First-principles data

- rock-salt TiC (Fm-3m), Co substituting for Ti, 1 in 16: hybrid DFT (HSE06) D(E) averaged from about 0.4 eV below to about 0.4 eV above EF 0.128 states/eV per atom
- BaMgTe₂O₇ (Ama2, no. 40), arsenic substitutional on oxygen (As_O) (site 1 of 5), 1 in 28: r2SCAN+D3(BJ) total spin moment per cell 1 Bohr magnetons, maximum spin magnetic moment on a single atom 0.469 Bohr magnetons
- Hf₂PSe (R3m, no. 160): rSCAN (remark: doubtful: it includes the strain energy of another functional's geometry) ΔHf -1.32 eV per atom
- Y₃Cu₄Si₂ (C2/m, no. 12), (110) surface, 7.6 Å film: hybrid DFT (HSE06) (remark: doubtful: it includes the strain energy of another functional's geometry) surface energy per unit area 1.65 J/m²
- IrCo₂Al₄ (Cmmm, no. 65): DFT-LDA volume per atom 13.2 Å³ per atom
- Zr₃CuAl₃Si₂ (P31m, no. 157), lead substitutional on aluminum (Pb_Al), 1 in 9: optB88-vdW (remark: doubtful: it includes the strain energy of another functional's geometry) substitution energy 2.67 eV
- NiBi₂F₈ (C2/m, no. 12): LDA+U (remark: not the ground state) maximum spin magnetic moment on a single atom 1.810 Bohr magnetons
- CaMgLa₂ (P4mm, no. 99), (110) surface, 7.8 Å film: r2SCAN+SOC (remark: doubtful) D(E) averaged from about 0.2 eV below to about 0.2 eV above EF 1.338 states/eV per atom
- B2 TiRu (Pm3̄m, no. 221), rhodium substitutional on titanium (Rh_Ti), 1 in 16: DFT (r2SCAN) substitution energy 2.72 eV
- AuIn₂Sn₂Sb (R3̄m, no. 166), (112̄0) surface, 10.7 Å film: DFT (PBEsol) surface energy per unit area 0.38 J/m²
- Ba₂SrSnO (P4/mmm, no. 123): DFT (PBEsol) calculated band gap 0.00 eV
- Mg₃Y₂Au₄ (P3̄m1, no. 164), (0001) surface, 9.5 Å film: optB88-vdW calculated band gap 0.00 eV
- LaAg₂Zn (R3̄m, no. 166): PET-OMat-S (machine-learned potential) incompressibility 59 GPa
- CrFe₁₇Ga₆ (C2, no. 5): DFT (PBEsol) (remark: doubtful) lattice parameter a 9.677 Å, unit-cell parameter b 8.800 Å, lattice constant c 6.544 Å
- Zr₄HfTaMo₂C₈ (C2/m, no. 12): SevenNet-0 (machine-learned potential) shear sound speed (polycrystalline) 3.675 km s⁻¹, θD^el 532.4 K
- LaSbO₄ (lanthanum orthoantimonate) (C2/c, no. 15), (001) surface, 4.1 Å film: optB88-vdW EA 3.29 eV
- Mo₃VSe₇Te (P3m1, no. 156), arsenic substitutional on selenium (As_Se) (site 4 of 7), 1 in 21: DFT (r2SCAN) D(E) averaged from about 0.4 eV below to about 0.4 eV above EF 0.199 states/eV per atom, degree of spin polarisation around EF 18.56 %, total spin moment per cell 2.589 Bohr magnetons, maximum spin magnetic moment on a single atom 1.007 Bohr magnetons
- MnFe₄Co₂ (R3m, no. 160): SevenNet-0 (machine-learned potential) Voigt–Reuss–Hill shear modulus 52.23 GPa, Hill Young's modulus EH 135.8 GPa, elastic stiffness coefficient c11 226.5 GPa, elastic stiffness coefficient c12 68.57 GPa, elastic stiffness coefficient c13 29.16 GPa, elastic stiffness coefficient c33 312.4 GPa
- C54-titanium disilicide, indium substitutional on titanium (In_Ti), 1 in 12: r2SCAN+SOC D(E) averaged from about 0.4 eV below to about 0.4 eV above EF 0.346 states/eV per atom
- Au₂AgIn₂Sn (P4̄m2, no. 115), nickel substitutional on gold (Ni_Au), 1 in 8: r2SCAN+rVV10 D(E) averaged from about 0.4 eV below to about 0.4 eV above EF 0.362 states/eV per atom
- LaScPt₂Ge₂ (P3̄m1, no. 164): vdW-DF-C09 calculated band gap 0.00 eV
- CrPd₂O₆ (C2/m, no. 12), isolated sheet, 2 layers: rVV10 calculated band gap 0.00 eV
- SmB₂C₂ (P4/mbm, no. 127): PET-OMat-S (machine-learned potential) volume per atom 10.8 Å³ per atom
- FeB (Cmcm), Mn substituting for Fe, 1 in 12: DFT (r2SCAN) D(E) averaged from about 0.4 eV below to about 0.4 eV above EF 0.453 states/eV per atom, degree of spin polarisation around EF -44.53 %, total spin moment per cell 23.7 Bohr magnetons, maximum spin magnetic moment on a single atom 2.331 Bohr magnetons
- Mg₆ZnAl (C2/m, no. 12), tin substitutional on zinc (Sn_Zn), 1 in 4: SG4 (remark: doubtful) substitution energy -0.31 eV
- MgYNiCu (F4̄3m, no. 216), neutral magnesium antisite on the copper site (Mg_Cu), 32-atom cell, from the pure elements: rMS-RPBEl (remark: doubtful: it includes the strain energy of another functional's geometry) ΔEf 0.77 eV
- MgZn2O3 (Amm2), Mn substituting for Zn (site 3 of 4), 1 in 8: rVV10 substitution energy 0.29 eV
- Sc₄Pb₅Ge₃ (Cm, no. 8): DFT (PBEsol) average distance between Ge and its 8 nearest neighbours 3.036 Å, average distance between Pb and its 8 nearest neighbours 3.066 Å
- CrMn₂Co (P4/mmm, no. 123), (110) surface, 8.1 Å film: optPBE-vdW (remark: doubtful) E_vac − EF 4.99 eV
- AgCrP2S6 (P2/c), sheet, 2 layers: r2SCAN+rVV10 (remark: not the ground state) VBM depth below vacuum 6.22 eV
- MgBe₂Zn₂S₅ (R3m, no. 160), (112̄0) surface, 7.3 Å film: N12-SX VBM depth below vacuum 6.79 eV
- ErTl (Pm3̄m, no. 221): HLE17 D(E) averaged from about 0.2 eV below to about 0.2 eV above EF 4.018 states/eV per atom, average electron speed at the Fermi level 1.047 10⁵ m/s, degree of spin polarisation around EF -86.55 %, maximum spin magnetic moment on a single atom 2.144 Bohr magnetons